wurtzite AlN in P6_3mc, no. 186, nitrogen–nitrogen complex (N(i)–N(i)), charge -2, atom: Al with 5 N at 1.77 to 2.15 Å, 1.8 Å from the defect by r²SCAN ΔSCF (remark: such values missed their lab check, which had only other elements) => change in aluminum 2p binding energy from its perfect-crystal value -1.76 eV, initial-state contribution to the Al 2p core-level shift relative to the perfect crystal -1.69 eV, final-state relaxation contribution to the Al 2p BE shift from the perfect-lattice value -0.07 eV